amorphous In-Ga oxide (In:Ga = 2:1), O atom (bonded to 4 In; 3.30 Å from the defect) at interstitial H (charge -1; as H on metal; nearest metals In at 1.9 Å, In at 1.9 Å, Ga at 2.6 Å, In at 3.2 Å and Ga at 3.3 Å)
functional: DFT (r2SCAN)
remark: not checked against measurements; a learned potential made the glass; usually not the lowest form at this charge; includes a lasting rearrangement of the glass; without the cell's charged background, about 0.2 eV higher per unit of positive charge; with the core hole its sign may differ
initial-state contribution to the O 1s binding energy shift from the average over O atoms in the defect-free film: 0.00 eV
O 1s BE shift (initial state only, same atom, defective minus pristine): 0.04 eV

amorphous phase of In-Ga-Zn-O with 4:1:1 cation stoichiometry, O atom (bonded to 3 In and 1 Zn; 3.55 Å from the defect) at an O vacancy (charge +2; the missing O was bonded to 2 In and 1 Ga; nearest metals In at 2.0 Å, Ga at 2.1 Å, In at 2.7 Å, Zn at 3.1 Å and Ga at 3.1 Å)
functional: DFT (r2SCAN)
remark: not checked against measurements; a learned potential made the glass; without the cell's charged background, about 0.2 eV higher per unit of positive charge; with the core hole its sign may differ
initial-state contribution to the O 1s binding energy shift from the average over O atoms in the defect-free film: 0.88 eV
O 1s BE shift (initial state only, same atom, defective minus pristine): -0.06 eV

amorphous oxide of Ga and Zn in the atomic ratio 5:1, O atom (bonded to 2 Ga and 1 Zn; 2.42 Å from the defect) at an O vacancy with one H 2.4 Å away (charge -1; as H on metal; the missing O was bonded to 2 Ga and 1 Zn; the metals nearest to the vacant site are Ga at 1.5 Å, Zn at 1.7 Å, Ga at 2.1 Å, Ga at 2.6 Å and Ga at 2.9 Å)
functional: DFT (r2SCAN)
remark: not checked against measurements; a learned potential made the glass; metals trap two of the electrons; without the cell's charged background, about 0.2 eV higher per unit of positive charge; with the core hole its sign may differ
initial-state contribution to the O 1s binding energy shift from the average over O atoms in the defect-free film: -0.10 eV
O 1s BE shift (initial state only, same atom, defective minus pristine): 0.14 eV

amorphous In-Ga-Zn oxide (In:Ga:Zn = 2:1:2), O atom (bonded to 2 In and 2 Zn; 2.66 Å from the defect) at an O vacancy holding one H (charge +1; as H on metal; the missing O was bonded to 2 In and 1 Zn; nearest metals In at 2.1 Å, Zn at 2.5 Å, Zn at 2.6 Å, In at 2.7 Å and Zn at 3.2 Å)
functional: DFT (r2SCAN)
remark: not checked against measurements; a learned potential made the glass; without the cell's charged background, about 0.2 eV higher per unit of positive charge; with the core hole its sign may differ
initial-state contribution to the O 1s binding energy shift from the average over O atoms in the defect-free film: 0.07 eV
O 1s BE shift (initial state only, same atom, defective minus pristine): 0.23 eV

amorphous oxide of Ga and Zn in the atomic ratio 1:5, O atom (bonded to 1 Ga and 2 Zn; 2.98 Å from the defect) (the higher in shift of 2 such) at interstitial H (charge -1; as H on metal; nearest metals Zn at 1.7 Å, Zn at 1.8 Å, Zn at 2.8 Å, Zn at 3.3 Å and Zn at 3.4 Å)
functional: DFT (r2SCAN)
remark: not checked against measurements; a learned potential made the glass; usually not the lowest form at this charge; without the cell's charged background, about 0.2 eV higher per unit of positive charge; with the core hole its sign may differ
initial-state contribution to the O 1s binding energy shift from the average over O atoms in the defect-free film: -0.32 eV
O 1s BE shift (initial state only, same atom, defective minus pristine): -0.08 eV

amorphous phase of In-Ga-Zn-O with 5:1:3 cation stoichiometry, O atom (bonded to 1 Ga and 3 Zn; 3.16 Å from the defect) at an O vacancy holding one H (charge -1; as H on metal; the missing O was bonded to 2 In and 2 Zn; nearest metals Zn at 1.7 Å, Zn at 2.0 Å, In at 2.3 Å, In at 2.4 Å and Ga at 3.5 Å)
functional: DFT (r2SCAN)
remark: not checked against measurements; a learned potential made the glass; it may ionize in a larger cell; metals trap two of the electrons, and in HSE06 such forms are almost never as stable as charge +1; without the cell's charged background, about 0.2 eV higher per unit of positive charge; with the core hole its sign may differ
initial-state contribution to the O 1s binding energy shift from the average over O atoms in the defect-free film: 0.70 eV
O 1s BE shift (initial state only, same atom, defective minus pristine): 0.06 eV

amorphous phase of In-Ga-Zn-O with 2:3:1 cation stoichiometry, O atom (bonded to 3 Ga; 2.57 Å from the defect) at an O vacancy holding one H (charge -1; as H on metal; the missing O was bonded to 2 In and 2 Ga; nearest metals In at 1.6 Å, In at 2.1 Å, Ga at 2.2 Å, Ga at 2.3 Å and Zn at 3.4 Å)
functional: DFT (r2SCAN)
remark: not checked against measurements; a learned potential made the glass; metals trap two of the electrons, and in HSE06 such forms are almost never as stable as charge +1; without the cell's charged background, about 0.2 eV higher per unit of positive charge; with the core hole its sign may differ
initial-state contribution to the O 1s binding energy shift from the average over O atoms in the defect-free film: -0.25 eV
O 1s BE shift (initial state only, same atom, defective minus pristine): -0.12 eV

amorphous In-Ga-Zn oxide (In:Ga:Zn = 3:2:1), O atom (bonded to 1 In and 2 Ga; 2.29 Å from the defect) at interstitial H (charge -1; as H on metal; nearest metals In at 1.8 Å, Ga at 1.9 Å, Ga at 2.3 Å, In at 2.6 Å and Ga at 3.7 Å)
functional: DFT (r2SCAN)
remark: not checked against measurements; a learned potential made the glass; usually not the lowest form at this charge; includes a lasting rearrangement of the glass; without the cell's charged background, about 0.2 eV higher per unit of positive charge; with the core hole its sign may differ
initial-state contribution to the O 1s binding energy shift from the average over O atoms in the defect-free film: 0.49 eV
O 1s BE shift (initial state only, same atom, defective minus pristine): -0.14 eV

amorphous oxide of In and Zn in the atomic ratio 1:2, O atom (bonded to 2 In and 2 Zn; 3.30 Å from the defect) at an O vacancy (charge +2; the missing O was bonded to 1 In and 3 Zn; nearest metals Zn at 2.0 Å, Zn at 2.1 Å, Zn at 2.5 Å, In at 2.8 Å and In at 2.9 Å)
functional: DFT (r2SCAN)
remark: not checked against measurements; a learned potential made the glass; includes a lasting rearrangement of the glass; without the cell's charged background, about 0.2 eV higher per unit of positive charge; with the core hole its sign may differ
initial-state contribution to the O 1s binding energy shift from the average over O atoms in the defect-free film: -0.21 eV
O 1s BE shift (initial state only, same atom, defective minus pristine): -0.15 eV

amorphous In-Ga-Zn oxide (In:Ga:Zn = 1:4:1), O atom (bonded to 3 Ga; 3.55 Å from the defect) at an O vacancy holding one H (charge +1; as H on metal; the missing O was bonded to 2 Ga and 1 Zn; nearest metals Ga at 1.7 Å, Ga at 2.2 Å, Zn at 2.7 Å, Ga at 2.9 Å and Ga at 3.5 Å)
functional: DFT (r2SCAN)
remark: not checked against measurements; a learned potential made the glass; without the cell's charged background, about 0.2 eV higher per unit of positive charge; with the core hole its sign may differ
initial-state contribution to the O 1s binding energy shift from the average over O atoms in the defect-free film: 0.09 eV
O 1s BE shift (initial state only, same atom, defective minus pristine): 0.20 eV

amorphous Ga-Zn oxide (Ga:Zn = 2:1), O atom (bonded to 2 Ga and 1 Zn; 3.97 Å from the defect) at interstitial H (charge +1; as a hydroxyl; nearest metals Ga at 2.3 Å, Ga at 2.4 Å, Ga at 2.6 Å, Ga at 3.3 Å and Ga at 3.3 Å)
functional: DFT (r2SCAN)
remark: not checked against measurements; a learned potential made the glass; without the cell's charged background, about 0.2 eV higher per unit of positive charge; with the core hole its sign may differ
initial-state contribution to the O 1s binding energy shift from the average over O atoms in the defect-free film: -0.08 eV
O 1s BE shift (initial state only, same atom, defective minus pristine): 0.49 eV

amorphous phase of In-Ga-Zn-O with 1:1:4 cation stoichiometry, O atom (bonded to 1 In, 1 Ga and 2 Zn; 3.82 Å from the defect) at an O vacancy holding one H (charge +1; as H on metal; the missing O was bonded to 2 Ga and 2 Zn; nearest metals Ga at 1.8 Å, Ga at 1.9 Å, Zn at 2.5 Å, Zn at 2.7 Å and Zn at 3.3 Å)
functional: DFT (r2SCAN)
remark: not checked against measurements; a learned potential made the glass; includes a lasting rearrangement of the glass; without the cell's charged background, about 0.2 eV higher per unit of positive charge; with the core hole its sign may differ
initial-state contribution to the O 1s binding energy shift from the average over O atoms in the defect-free film: 0.25 eV
O 1s BE shift (initial state only, same atom, defective minus pristine): -0.19 eV

amorphous phase of In-Ga-Zn-O with 3:1:1 cation stoichiometry, O atom (bonded to 3 In; 2.52 Å from the defect) at an O vacancy with one H 2.8 Å away (charge -1; as H on metal; the missing O was bonded to 3 In and 1 Ga; the metals nearest to the vacant site are Ga at 1.4 Å, In at 2.0 Å, In at 2.5 Å, In at 3.6 Å and Ga at 3.9 Å)
functional: DFT (r2SCAN)
remark: not checked against measurements; a learned potential made the glass; metals trap two of the electrons, and in HSE06 such forms are almost never as stable as charge +1; without the cell's charged background, about 0.2 eV higher per unit of positive charge; with the core hole its sign may differ
initial-state contribution to the O 1s binding energy shift from the average over O atoms in the defect-free film: -0.12 eV
O 1s BE shift (initial state only, same atom, defective minus pristine): 0.36 eV

amorphous oxide of In and Zn in the atomic ratio 1:1, O atom (neighbours In at 2.11 Å (which has 5 O), In at 2.12 Å (6 O), In at 2.15 Å (4 O); 2.46 Å from the defect) at interstitial H (charge -1; as H on metal; nearest metals In at 1.9 Å, In at 2.0 Å, In at 2.6 Å, In at 3.2 Å and In at 3.5 Å)
functional: DFT (r2SCAN)
remark: not checked against measurements; a learned potential made the glass; usually not the lowest form at this charge; without the cell's charged background, about 0.2 eV higher per unit of positive charge; with the core hole its sign may differ
initial-state contribution to the O 1s binding energy shift from the average over O atoms in the defect-free film: -0.33 eV
O 1s BE shift (initial state only, same atom, defective minus pristine): -0.84 eV

amorphous In-Ga oxide (In:Ga = 1:5), O atom (bonded to 2 In and 1 Ga; 3.32 Å from the defect) at interstitial H (charge -1; as a hydroxyl; nearest metals Ga at 2.5 Å, Ga at 2.5 Å, Ga at 2.6 Å, Ga at 2.6 Å and Ga at 2.9 Å)
functional: DFT (r2SCAN)
remark: not checked against measurements; a learned potential made the glass; metals trap two of the electrons, and in HSE06 such forms are almost never as stable as charge +1; includes a lasting rearrangement of the glass; without the cell's charged background, about 0.2 eV higher per unit of positive charge; with the core hole its sign may differ
initial-state contribution to the O 1s binding energy shift from the average over O atoms in the defect-free film: -0.30 eV
O 1s BE shift (initial state only, same atom, defective minus pristine): -0.02 eV

amorphous In-Ga-Zn oxide (In:Ga:Zn = 5:1:6), O atom (bonded to 1 In, 1 Ga and 1 Zn; 2.78 Å from the defect) at an O vacancy holding one H (charge -1; as H on metal; the missing O was bonded to 1 In, 1 Ga and 2 Zn; nearest metals Ga at 1.5 Å, Zn at 1.9 Å, In at 2.0 Å, Zn at 2.7 Å and Zn at 2.8 Å)
functional: DFT (r2SCAN)
remark: not checked against measurements; a learned potential made the glass; it may ionize in a larger cell; metals trap two of the electrons, and in HSE06 such forms are almost never as stable as charge +1; without the cell's charged background, about 0.2 eV higher per unit of positive charge; with the core hole its sign may differ
initial-state contribution to the O 1s binding energy shift from the average over O atoms in the defect-free film: -0.19 eV
O 1s BE shift (initial state only, same atom, defective minus pristine): -0.03 eV

amorphous oxide of In and Ga in the atomic ratio 1:1, O atom (bonded to 2 In and 1 Ga; to 1 In and 2 Ga without the defect; 1.95 Å from the defect) at an O vacancy (charge +2; the missing O was bonded to 4 In; nearest metals In at 2.1 Å, In at 2.2 Å, In at 2.2 Å, In at 2.2 Å and Ga at 3.4 Å)
functional: DFT (r2SCAN)
remark: not checked against measurements; a learned potential made the glass; without the cell's charged background, about 0.2 eV higher per unit of positive charge; with the core hole its sign may differ
initial-state contribution to the O 1s binding energy shift from the average over O atoms in the defect-free film: -0.33 eV
O 1s BE shift (initial state only, same atom, defective minus pristine): 0.15 eV

amorphous In-Ga-Zn oxide (In:Ga:Zn = 1:3:6), O atom (bonded to 1 Ga and 3 Zn; 3.50 Å from the defect) at interstitial H (charge +1; as a hydroxyl; nearest metals Zn at 2.5 Å, Zn at 2.5 Å, Zn at 2.6 Å, Ga at 3.1 Å and In at 3.6 Å)
functional: DFT (r2SCAN)
remark: not checked against measurements; a learned potential made the glass; includes a lasting rearrangement of the glass; without the cell's charged background, about 0.2 eV higher per unit of positive charge; with the core hole its sign may differ
initial-state contribution to the O 1s binding energy shift from the average over O atoms in the defect-free film: -0.28 eV
O 1s BE shift (initial state only, same atom, defective minus pristine): 0.23 eV

amorphous oxide of Ga and Zn in the atomic ratio 1:1, O atom (bonded to 2 Ga and 1 Zn; to 2 Ga and 2 Zn without the defect; 1.77 Å from the defect) at interstitial H (charge +1; as a hydroxyl; nearest metals Ga at 2.3 Å, Ga at 2.3 Å, Zn at 2.4 Å, Ga at 2.7 Å and Zn at 3.0 Å)
functional: DFT (r2SCAN)
remark: not checked against measurements; a learned potential made the glass; includes a lasting rearrangement of the glass; without the cell's charged background, about 0.2 eV higher per unit of positive charge; with the core hole its sign may differ
initial-state contribution to the O 1s binding energy shift from the average over O atoms in the defect-free film: -0.12 eV
O 1s BE shift (initial state only, same atom, defective minus pristine): -0.19 eV

InGaZnO4 in a low-density amorphous state at 5.24 g/cm³, O atom (bonded to 1 In and 2 Zn; 3.72 Å from the defect) at interstitial H (charge +1; as a hydroxyl; nearest metals Zn at 2.5 Å, Zn at 2.6 Å, Ga at 3.3 Å, Zn at 3.4 Å and In at 3.4 Å)
functional: DFT (r2SCAN)
remark: not checked against measurements; a learned potential made the glass; includes a lasting rearrangement of the glass; without the cell's charged background, about 0.2 eV higher per unit of positive charge; with the core hole its sign may differ
initial-state contribution to the O 1s binding energy shift from the average over O atoms in the defect-free film: -0.30 eV
O 1s BE shift (initial state only, same atom, defective minus pristine): -0.07 eV

amorphous oxide of In and Zn in the atomic ratio 5:1, O atom (bonded to 3 In and 1 Zn; 2.47 Å from the defect) at an O vacancy holding one H (charge +1; as H on metal; the missing O was bonded to 3 In; nearest metals In at 2.0 Å, In at 2.0 Å, In at 2.2 Å, Zn at 3.3 Å and In at 3.6 Å)
functional: DFT (r2SCAN)
remark: not checked against measurements; a learned potential made the glass; without the cell's charged background, about 0.2 eV higher per unit of positive charge; with the core hole its sign may differ
initial-state contribution to the O 1s binding energy shift from the average over O atoms in the defect-free film: 0.67 eV
O 1s BE shift (initial state only, same atom, defective minus pristine): 0.46 eV

amorphous oxide of In and Zn in the atomic ratio 1:3, O atom (bonded to 2 In and 2 Zn; 3.82 Å from the defect) at an O vacancy holding one H (charge -1; as H on metal; the missing O was bonded to 1 In and 3 Zn; nearest metals Zn at 1.5 Å, Zn at 1.9 Å, In at 2.2 Å, Zn at 2.7 Å and Zn at 2.9 Å)
functional: DFT (r2SCAN)
remark: not checked against measurements; a learned potential made the glass; it may ionize in a larger cell; metals trap two of the electrons, and in HSE06 such forms are almost never as stable as charge +1; without the cell's charged background, about 0.2 eV higher per unit of positive charge; with the core hole its sign may differ
initial-state contribution to the O 1s binding energy shift from the average over O atoms in the defect-free film: -0.60 eV
O 1s BE shift (initial state only, same atom, defective minus pristine): 0.02 eV

amorphous In2O3, O atom (bonded to 4 In; 3.70 Å from the defect) at an O vacancy holding one H (charge +1; as H on metal; the missing O was bonded to 3 In; nearest metals In at 2.1 Å, In at 2.2 Å, In at 2.3 Å, In at 3.1 Å and In at 3.2 Å)
functional: DFT (r2SCAN)
remark: not checked against measurements; a learned potential made the glass; without the cell's charged background, about 0.2 eV higher per unit of positive charge; with the core hole its sign may differ
initial-state contribution to the O 1s binding energy shift from the average over O atoms in the defect-free film: 0.25 eV
O 1s BE shift (initial state only, same atom, defective minus pristine): 0.07 eV

amorphous phase of In-Ga-Zn-O with 1:2:1 cation stoichiometry, O atom (bonded to 2 In and 1 Ga; 3.11 Å from the defect) at an O vacancy with one H 3.3 Å away (charge -1; as H on metal; the missing O was bonded to 2 Ga and 1 Zn; the metals nearest to the vacant site are In at 1.5 Å, Ga at 1.8 Å, Zn at 2.1 Å, In at 3.2 Å and Ga at 3.3 Å)
functional: DFT (r2SCAN)
remark: not checked against measurements; a learned potential made the glass; metals trap two of the electrons, and in HSE06 such forms are almost never as stable as charge +1; without the cell's charged background, about 0.2 eV higher per unit of positive charge; with the core hole its sign may differ
initial-state contribution to the O 1s binding energy shift from the average over O atoms in the defect-free film: -0.40 eV
O 1s BE shift (initial state only, same atom, defective minus pristine): -0.17 eV